## aqueous acid attack by H3O⁺ on cluster-modeled GaSb (Ga(OH)2(H2O)-SbH2) with hydrolytic Ga-Sb bond rupture, with 3 extra water molecules treated explicitly, 1 mol L⁻¹ etchant, via hydrolysis
ωB97M-V/SMD//B3LYP-D4 results
remark: this method missed its lab check; the change with temperature is unreliable; the metal has fewer neighbors than in many solids, so may react far more easily than its film; the metal may hold too few waters; ωB97M-V's barriers on metals are below measured ones
activation free energy at 80 °C (largest rise from the reactants or any earlier minimum): 97.0 kJ mol⁻¹
log₁₀(k_TST/s⁻¹) per bond (80 °C, [etchant] = 1 M): -1.5
activation free energy at 160 °C (largest rise from the reactants or any earlier minimum): 112.0 kJ mol⁻¹
log₁₀(k_TST/s⁻¹) per bond (160 °C, [etchant] = 1 M): -0.5

## the aqueous equilibrium [Cu(H2O)4]⁺ ⇌ [Cu(OH)(H2O)] + 2 H2O + H⁺
LC-ωPBE-D3(BJ)/SMD//B3LYP-D4 with no outer waters and a literature proton hydration energy results
remark: the same calculation in ωB97M-V/SMD missed its lab check; the method's mean absolute error on like measurements is 4.1 log units
pK_a at 25 °C: 6.9

## a-SiO2 with a surface OH coverage of 4.1 per nm², reaction [C2H5O]* + MoO2Cl2 → Cl* + [C2H5O]MoO2Cl at a full inhibitor layer of ethanol (bound by EtOH + OH* → C2H5O* + H2O; 3.4 per nm²), less one molecule per cell,, surface cell area 1.45 nm², p = 10 Pa
transition-state theory on optB88-vdW//r2SCAN+rVV10 results
remark: not checked against measurements; one patch of a glass that a learned potential made; the slab has a lower form; with estimated vibrations
log10 of the first-order rate constant for reaction of the adsorbed species, in s⁻¹, at 400 °C: 3.8

## bare ZrN(100) surface, etch step Cl2(g) → 2 Cl (each on 1 Zr) (Cl2 breaking its Cl-Cl bond), 1.36 nm² supercell
r2SCAN+rVV10 results
remark: not checked against measurements; no saddle was found
activation energy from the initial state: 0.00 eV

## InGaZnO4 (amorphous, low density, 4.75 g/cm³), Zn atom (bonded to 4 O; 3.51 Å from the defect) at interstitial H (charge -1; as H on metal; nearest metals Ga at 1.6 Å, In at 2.3 Å, Zn at 2.7 Å, Ga at 3.0 Å and Ga at 3.0 Å)
HSE06 on r2SCAN geometries results
remark: such values missed their lab check; a learned potential made the glass; usually not the lowest form at this charge; includes a lasting rearrangement of the glass
nuclear quadrupole coupling constant C_Q of ⁶⁷Zn: 21.9 MHz

## interstitial C at the RuAl(110)/Ta-terminated WC-type TaN(0001) interface, preferred site, area per solute 1.51 nm², surface cell ratio 6:10, relative rotation 24.7°, residual TaN strain 1.6% / -0.5%
r2SCAN results
remark: an idealized interface, with no sites tried inside the TaN
nearest Ru neighbour distance from the C solute: 1.94 angstrom
nearest Al neighbour distance from the C solute: 1.98 angstrom
nearest Ta neighbour distance from the C solute: 2.06 angstrom
Bader charge on the C solute atom: -1.75 e
C solute Voronoi volume: 9.5 Å^3

## wz-AlN with Sc on 16.7% of all cation sites, added plane by plane to adjacent (0001) layers, Al40Sc8N48 supercell, cell relaxed to zero stress, no domain walls
LDA results
piezoelectric coefficient e33: 1.71 C/m2
piezoelectric coefficient e31: -0.61 C/m2
piezoelectric coefficient e15: -0.38 C/m2
effective piezoelectric stress coefficient e31,f of a clamped film: -1.33 C/m2

## O-terminated TiN(111) with 1 ML O on the sites of the next N layer and H on 1/3 of the O atoms, reaction O-H* + MoCl5 → O-MoCl4* + HCl, surface cell area 0.93 nm²
r2SCAN+rVV10 results
remark: the saddle may be that of another motion
dTS(H–Cl) of the bond formed in the reaction: 1.29 angstrom
dTS(Mo–O) of the bond formed in the reaction: 3.20 angstrom
dTS(O–H) of the bond cleaved in the reaction: 4.20 angstrom
dTS(Mo–Cl) of the bond cleaved in the reaction: 2.69 angstrom
lower bound on ν_imag of the transition state: 115 cm⁻¹
zero-point energy correction to the transition-state energy relative to the separated reactants: -0.13 eV

## m-ZrO2 (space group P21/c) with substitutional Al at 6.25% of cation sites and F at 3.12% of anion sites, 0 GPa, Zr30Al2O62F2 quasirandom supercell, single configuration
r2SCAN+rVV10 results
remark: not checked against measurements
relative energy (polar Pca2_1 phase = 0): -32.6 meV per formula unit

## amorphous multicomponent oxide with In, Ga and Zn cations in a mole ratio of 1:1:2, O atom (bonded to 1 In and 3 Zn; 3.82 Å from the defect) at interstitial H (charge -1; as H on metal; nearest metals In at 1.8 Å, In at 2.0 Å, In at 2.9 Å, Zn at 3.0 Å and Zn at 3.0 Å)
r2SCAN results
remark: such values missed their lab check; a learned potential made the glass; usually not the lowest form at this charge; includes a lasting rearrangement of the glass
C_Q(¹⁷O): -4.01 MHz
asymmetry parameter of the nuclear quadrupole interaction: 0.89

## pristine Ru(0001), reaction CCTBA → Co2(CO)5(C6H10)* + CO* (CCTBA = dicobalt hexacarbonyl tert-butylacetylene), surface cell area 1.01 nm²
rev-vdW-DF2//r2SCAN+rVV10 results
remark: r2SCAN+rVV10 missed its lab check on barriers; a lower path may exist
TS energy relative to separated reactants: -5.92 eV

## a-Al2O3 with a surface OH coverage of 7.2 per nm², bis(tert-butylimido)bis(dimethylamido)molybdenum adsorbed, surface cell area 2.22 nm²
transition-state theory on ωB97M-V//r2SCAN+rVV10 results
remark: not checked against measurements; includes a surface proton's move; one patch of a glass that a learned potential made; the slab has a lower form
Arrhenius Ea for molecular desorption at 250 °C: 1.72 eV
log10 of the rate constant for non-dissociative desorption in s⁻¹ at 150 °C: 4.1
log10 of the rate constant for non-dissociative desorption in s⁻¹ at 250 °C: 8.0
log10 of the rate constant for non-dissociative desorption in s⁻¹ at 350 °C: 10.7
log10 of the rate constant for non-dissociative desorption in s⁻¹ at 450 °C: 12.6